Calculated properties

Compound	Space group	Case	Functional	Remark	out-of-plane strain ε_⊥ for the (0001) orientation [%]
Ni3O6S	R3, rhombohedral	+0.75% isotropic strain within the (0001) plane	DFT (PBE)	not the ground state	-0.413
Al3Sb3Zr10	P-62m, hexagonal	-1.2% isotropic strain within the (0001) plane	DFT (PBE)	-	0.578
BST50	R3m, rhombohedral	-1% isotropic strain within the (0001) plane	DFT (PBE)	-	0.393
wurtzite indium phosphide	-	-2% isotropic strain within the (0001) plane	DFT (PBEsol)	-	1.171
S3Se5W4	P3m1, trigonal	-1% isotropic strain within the (0001) plane	PBE+D3(BJ)	-	0.370
MoS4Ta	P-6m2, hexagonal	-3.6% isotropic strain within the (0001) plane	PBE+D3(BJ)	-	0.962
CdCl2-type nickel chloride	R-3m, rhombohedral	-1% isotropic strain within the (0001) plane	rev-vdW-DF2	-	0.650
WMoS2Se2	P3m1	-2.4% biaxial strain in the (0001) plane	PBE+D3(BJ)	-	0.870
HfMo2N4Zr	P-6m2, hexagonal	-2% isotropic strain within the (0001) plane	DFT (PBE)	-	1.146
AlO3V	R32, rhombohedral	+1.5% isotropic strain within the (0001) plane	DFT (PBEsol)	-	-1.259
Bi2SbTe3	P3m1	-2% biaxial strain in the (0001) plane	PBE+D3(BJ)	-	2.255
potassium chromium disulfide	R-3m, rhombohedral	-3.6% isotropic strain within the (0001) plane	DFT (r2SCAN)	-	2.256
YInAlGaO6	R3	+1% biaxial strain in the (0001) plane	DFT (r2SCAN)	-	-0.815
Ge2SbScTe5	P3m1, trigonal	+1.5% isotropic strain within the (0001) plane	rev-vdW-DF2	-	-1.237
HgS2Zn	P3m1, trigonal	-1% isotropic strain within the (0001) plane	DFT (LDA)	-	0.791
Ta3AlC2	P63/mmc	+2% biaxial strain in the (0001) plane	DFT (PBE)	-	-1.529